We ran rev-vdW-DF2 on out-diffusion of carbon at the (110) face of niobium (carbon at 1.6 atoms per nm², moving from its lowest energy minimum at depths of 2.15 to 4.3 Å to its lowest at depths up to 2.15 Å) and found that its overall barrier height excluding zero-point energy is 1.76 eV, its ZPE correction to the activation energy is -0.04 eV and its rate prefactor ν at 300 °C is 8.8e+12 s⁻¹.

We ran RPBE on [1-210]-tilt (30-35) symmetric grain boundary in hexagonal close-packed ruthenium (remark: not checked against measurements) and found that its separation work is 4.29 J/m2.

When a surface Si atom (bonded to 3 O, and to N of the adsorbate; 1.3 Å below the adsorbate-free surface's top heavy atom; one of 3 alike) beside reacted Hf(NEtMe)4 (split into C6H16HfN2 (on O and Si) and 2 × C3H8N (on Si)) on dehydrated amorphous SiO2 with strained, exposed Si sites and 1.4 free OH/nm² (adsorption density 0.69 nm⁻²) is calculated with r²SCAN ΔSCF on r²SCAN+rVV10 geometries (remark: its lab check passed, but had no case like this; one small patch, and a learned potential made the glass; the surface is metastable, as it has a lower form; other products may be lower), the Si 2p3/2 binding energy (referenced to the vacuum level of the adsorbate-free surface, calibrated to one measured line) is 107.69 eV, the Si 2p3/2 binding energy shift relative to the substrate peak is -1.13 eV, the initial-state part of BE(Si 2p3/2) − BE(substrate Si 2p3/2) is -0.85 eV and the final-state contribution to the Si 2p3/2 core-level shift relative to the substrate peak is -0.28 eV.

When Mo(321) with adsorbed AlF2 is calculated with optB88-vdW//rev-vdW-DF2 (remark: the same calculation in rev-vdW-DF2 missed its lab check), the formation energy referenced to solid Al and gas-phase HF and H2 is -4.85 eV.

When an O vacancy with added N near the interface of amorphous Al2O3 on amorphous In3GaZn2O8 (6.7 Å into the amorphous In3GaZn2O8 from interface 2) is calculated with HSE (remark: one site in one model; a metastable level; the glass itself may hold the carrier; includes a wider rearrangement of the stack; this method missed its lab check), the (+3/+2) charge transition level above the VBM of amorphous In3GaZn2O8 is 1.34 eV and the (+2/+1) charge transition level above the VBM of amorphous In3GaZn2O8 is 1.61 eV.

We ran ωB97X-D3(BJ) on gaseous SiCl3(NiPr2) (name: trichloro(diisopropylamino)silane) and found that its shortest Si–Cl bond length (central atom to ligand) is 2.033 angstrom, its maximum Si–Cl distance (central atom to ligand) is 2.045 angstrom, its distance between the silicon and nitrogen atoms is 1.678 angstrom, its minimum bond angle θ(Cl–Si–Cl) is 105 deg, its largest Cl–Si–Cl bond angle is 107 deg and its narrowest Cl–Si–N angle is 112 deg.

We ran a mean-field microkinetic model on optB88-vdW//rev-vdW-DF2 (worse than guessing on published processes) on thermal ALD of RuAl on Al-terminated RuAl(100) from Ru(chd)(CO)3, then AlH3(N(CH3)3) (doses: 10 Pa for 2 s then 100 Pa for 10 s, with 5 s purges, chd: 1,3-cyclohexadiene) (remark: this model missed its lab check; growth from the precursor alone may be false; the model has no sink for the precursor's carbon, so any that stays limits growth; some by-products' volatility is assumed; unlimited, CVD-like growth from an endless supply of gas, off the film's composition, with solid Al2O3 favoured; the co-reactant alone keeps depositing its own metal) and found that its net Al GPC at 400 °C is 66000 atoms/nm² and its net Ru GPC at 400 °C is 0.20 atoms/nm².

We ran scalar-relativistic CCSD(T) on a single gas-phase pair of neutral C and Ba atoms (pair energy minus the sum of the isolated-atom energies, lowest state found) (remark: not checked against measurements) and found that its interatomic potential at 1.6 Å is 1.871 eV, its interatomic potential at 1.8 Å is -0.553 eV and its interatomic potential at 2 Å is -1.411 eV.

We ran PBEsol + Boltzmann transport with a constant relaxation time on C15 NaPt2 in Fd-3m (geometry optimized at the r²SCAN level) (remark: the same calculation in r2SCAN missed its lab check on Hall coefficients for a constant mean free path) and found that its ordinary Hall coefficient for ω_cτ ≪ 1 at 295 K (R_H < 0 for electrons) is 2.15 ×10⁻¹⁰ m³/C.

When the reaction Al(CH3CH(CH2)CH3)(iPr-amd)* → Al(CH3CH(CH2)CH3)* + iPr-amd* on Al/Ni-terminated NiAl(110) (iPr-amd: N,N'-diisopropylacetamidinate) is calculated with r²SCAN+rVV10//rev-vdW-DF2 (remark: this method puts whole depositions too far uphill), the reaction energy E_rxn, non-interacting separate adsorbates is 0.43 eV.

We ran r²SCAN on an O atom (bonded to 1 In and 2 Ga; 2.89 Å from the defect) at an O vacancy holding one H (charge -1; as H on metal; the missing O was bonded to 1 In, 1 Ga and 2 Zn; nearest metals Ga at 1.2 Å, Ga at 1.7 Å, Ga at 2.8 Å, Zn at 3.0 Å and In at 3.3 Å) in non-crystalline InGaZnO4 formed by cooling at 3 kelvin per picosecond (remark: not checked against measurements; a learned potential made the glass; it may ionize in a larger cell; metals trap two of the electrons, and in HSE06 such forms are almost never as stable as charge +1; without the cell's charged background, about 0.2 eV higher per unit of positive charge; with the core hole its sign may differ) and found that its initial-state O 1s core-level binding energy shift relative to the O average in the defect-free film is 0.07 eV and its O 1s binding energy shift without final-state effects, relative to the same atom in the absence of the defect is 0.09 eV.

We ran optB88-vdW//rev-vdW-DF2 on the reaction SiC* → C* + Si* on Al-terminated Al3Ti(110) (remark: not checked against measurements) and found that its reaction energy E_rxn, non-interacting separate adsorbates is 0.65 eV.

We ran r²SCAN with spin–orbit coupling + Boltzmann transport with a constant mean free path on ZrIrSn in P-62c (geometry optimized at the r²SCAN level) (remark: the same calculation in r2SCAN missed its lab check; so anisotropic that a polycrystal's value can lie far from the mean) and found that its weak-field ordinary Hall coefficient at 295 K with the magnetic field along the a axis is -6.50 ×10⁻¹⁰ m³/C, its ordinary Hall coefficient R_0 in the low-field limit (T = 295 K, H ∥ c, negative for electrons) is -10.3 ×10⁻¹⁰ m³/C and its orientationally averaged weak-field ordinary Hall coefficient at 295 K is -7.77 ×10⁻¹⁰ m³/C.

We ran ωB97M-V//ωB97X-D3(BJ) on the gas-phase dissociative ionization e⁻ + TaCl5(py) → TaCl5 + pyridine⁺ + 2 e⁻ (py: pyridine) (remark: not checked against measurements) and found that its 0 K thermochemical threshold energy is 10.43 eV.

When Ga-site Mn at an IDB* on the (10-10) plane in GaN (gallium mononitride) in P63mc (q = -1) is calculated with PBEsol on r²SCAN geometries (remark: not checked against measurements), the segregation energy at the site closest to the fault plane (negative = bound) is -0.079 eV.

When the reaction N-H* + MoF6 → N-MoF5* + HF on amorphous Si3N4 surface with 4.3 NH2 nm⁻² and 4.3 NH nm⁻² (slab cell with a surface area of 1.16 nm²) is calculated with r²SCAN+rVV10 (remark: its edge-sharing tetrahedra may be unusually reactive; one patch of a glass that a learned potential made; the slab has a lower form), the d_Mo-N (new bond, product state) is 1.89 angstrom.

We ran r²SCAN on shear displacement by [0001] across the (01-10) plane in VSi2 (vanadium disilicide) in P6222 (d = 0.64 Å between the atomic planes on either side of the cut) (remark: not checked against measurements; this method probably overstates the magnetism) and found that its γ_usf with in-plane atomic positions held fixed and relaxation along the plane normal is 3021 mJ/m², its position of the unstable stacking fault as a fraction of the slip vector (normal relaxation only) is 0.23 and its ideal shear strength (atoms relaxed only normal to the slip plane) is 39.52 GPa.

When the gas-phase reaction InH2(tBu) → InH2 + tBu is calculated with PBE0-D3(BJ) (remark: not checked against measurements), the BDE at 298 K is 200.2 kJ/mol and the entropy of reaction, ΔS_rxn (T = 298 K, P = 1 bar) is 164 J/(mol K).

When Si on C's site near the interface of SiO2 on the polar faces of 4H-SiC (3.0 Å into the 4H-SiC from interface 2, the C face, (000-1), of 4H-SiC against SiO2, at a site bonded to 4 Si) is calculated with HSE (remark: one site in one model; this method missed its lab check), the vertical transition level for charge +1 to 0 above the VBM of 4H-SiC is 0.72 eV, the reorganisation energy released in charge state 0 after vertical charge transition from +1 is 0.39 eV, the vertical transition level for charge 0 to +1 above the VBM of 4H-SiC is 0.03 eV, the reorganisation energy released in charge state +1 after vertical charge transition from 0 is 0.29 eV and the offset ΔQ of the potential energy minima in the configuration coordinate diagram, +1/0 is 0.9 amu^½ Å.

When an O atom (bonded to 1 In and 3 Zn; 2.69 Å from the defect) at an O vacancy holding two H (charge +2; as one H on metal and a hydroxyl; the missing O was bonded to 1 In and 3 Zn; nearest metals In at 2.0 Å, Zn at 2.1 Å, Zn at 2.3 Å, Zn at 2.8 Å and Zn at 3.1 Å) in amorphous In-Ga-Zn oxide (In:Ga:Zn = 3:1:1) is calculated with r²SCAN (remark: not checked against measurements; a learned potential made the glass; without the cell's charged background, about 0.2 eV higher per unit of positive charge; with the core hole its sign may differ), the initial-state O 1s core-level binding energy shift relative to the O average in the defect-free film is 0.39 eV and the O 1s binding energy shift without final-state effects, relative to the same atom in the absence of the defect is 0.57 eV.

We ran binary-encounter-Bethe (BEB) theory on Hartree-Fock orbitals with an ωB97M-V threshold on gaseous Ga(CF3)2 (name: bis(trifluoromethyl)gallium) (remark: not checked against measurements) and found that its total electron-impact ionization cross section at 70 eV is 9.95 Å², its total electron-impact ionization cross section at 100 eV is 10.8 Å², its total electron-impact ionization cross section at 200 eV is 10.2 Å², its total electron-impact ionization cross section at 500 eV is 6.96 Å² and its total electron-impact ionization cross section at 1000 eV is 4.53 Å².

When a perovskite-type SrTiO3/LaAlO3 superlattice with (110) interfaces (3/1 cation-plane stacking, stress-free, P21/m, pseudocubic a ≤ b) is calculated with LDA (remark: the same calculation in PBEsol on the r2SCAN+rVV10 structure missed its lab check), the electronic contribution to the permittivity along a is 5.74, the ε_∞ along b is 5.81 and the ε_∞ along c is 5.80.

When the gas-phase dissociation RhCp(CO)(CNMe)⁻ → Rh(CO)(CNMe) + Cp⁻ (CNMe: methyl isocyanide) is calculated with ωB97M-V//ωB97X-D3(BJ) (remark: not checked against measurements), the energy of dissociation at 0 K is 1.66 eV.

When one Ga atom on a free-standing octahedral (1T) SnS2 monolayer missing one S atom from its upper face (relaxed adsorption geometry, approach from above) is calculated with r²SCAN+rVV10 (remark: this method missed its lab check), the out-of-plane position relative to the sheet center plane is 2.73 angstrom.

We ran HSE on Sc on Hf's site in HfO2 in Pca21 (remark: less sure for a partly filled d or f shell; the host's gap may be too narrow; not checked against measurements) and found that its (1+/1−) CTL above the VBM is 1.00 eV and its (1+/1−) CTL below the CBM is 5.08 eV.

We ran ωB97X-D3(BJ) on gaseous MnF3 (name: manganese trifluoride) and found that its vibrational wavenumber in the harmonic approximation (mode 1 out of 6, lowest first) is 169 1/cm, its vibrational wavenumber in the harmonic approximation (mode 2 out of 6, lowest first) is 183 1/cm, its vibrational wavenumber in the harmonic approximation (mode 3 out of 6, lowest first) is 187 1/cm, its vibrational wavenumber in the harmonic approximation (mode 4 out of 6, lowest first) is 664 1/cm, its vibrational wavenumber in the harmonic approximation (mode 5 out of 6, lowest first) is 737 1/cm and its vibrational wavenumber in the harmonic approximation (mode 6 out of 6, lowest first) is 777 1/cm.

When a Zn atom (bonded to 4 O at 1.91 to 2.05 Å) in a-InZnO (In:Zn = 2:1) (defect-free, melt-quenched sample 1) is calculated with r²SCAN (remark: such values missed their lab check; a learned potential made the glass), the C_Q(⁶⁷Zn) is 19.2 MHz and the asymmetry η_Q of the quadrupole coupling tensor is 0.87.

When an isolated pair of neutral Sr and Hg atoms (lowest electronic state found, spin-unrestricted) is calculated with scalar-relativistic r²SCAN, the 2M_S at R = 0.35 Å is 2, the 2M_S at R = 0.4 Å is 4, the 2M_S at R = 0.45 Å is 4, the 2M_S at R = 0.5 Å is 4, the 2M_S at R = 0.6 Å is 4 and the 2M_S at R = 0.7 Å is 2.

We ran r²SCAN+rVV10//rev-vdW-DF2 on acetylacetonate adsorbates on nickel (111) (1.32 nm² cell, acac: acetylacetonate) (remark: not checked against measurements) and found that its mean formation energy per adsorbate at 0.8 per nm², referenced to CH4(g), H2O(g) and H2(g) is 4.29 eV and its mean formation energy per adsorbate at 1.5 per nm², referenced to CH4(g), H2O(g) and H2(g) is 4.34 eV.

We ran r²SCAN on polar orthorhombic (Pca21) HfO2 with Mg on 3.12% of the cation sites and compensating vacancies on 1.56% of the O sites (biaxially strained (-2%) (111) film, one Hf31MgO63 special quasi-random supercell, monodomain state, direction 1 the long axis and direction 3 the polar axis, with P measured from fluorite) (remark: not checked against measurements) and found that its elastic stiffness C11 is 423 GPa, its elastic stiffness C22 is 420 GPa, its elastic stiffness C33 is 413 GPa, its elastic stiffness C23 is 142 GPa, its elastic stiffness C13 is 133 GPa and its elastic stiffness C12 is 170 GPa.

We ran PBE0-D3(BJ)/SMD//B3LYP-D4 on the aqueous cleavage of the Si-N bond of Si(NH2)3-NHCH3 (a cluster model of SiCN) by HF (3 further explicit waters, etchant at 1 mol/L, associative path) (remark: this method missed its lab check) and found that its relative Gibbs energy of the pre-reactive complex (25 °C, separated reactants as zero) is -18.2 kJ/mol, its relative Gibbs energy of TS1 (Si-F formation, 25 °C, separated reactants taken as zero) is 5.8 kJ/mol, its ΔG(INT) vs. separated reactants (adduct, 25 °C) is -54.6 kJ/mol, its ΔG‡(TS2) with respect to the separated reactants for Si–N bond scission at 25 °C is -28.4 kJ/mol and its relative Gibbs energy of the post-reaction complex (25 °C, separated reactants as zero) is -95.2 kJ/mol.

When As in place of N at the 180° domain wall on (10-10) in wurtzite GaN (the zigzag inversion boundary IDB*, charge 0, one defect per 99 Å² of wall) is calculated with LDA on r²SCAN+rVV10 geometries (remark: not checked against measurements), the E_b to the domain wall (positive if attractive) is 0.023 eV and the absolute value of the defect energy difference between the two domains is 0.000 eV.